Calculated properties

compound  space group  system  functional  computed band gap [eV]
orthorhombic As2B3P  Imm2  (100)-plane biaxial strain: +0.8%  HSE06@PBE  1.74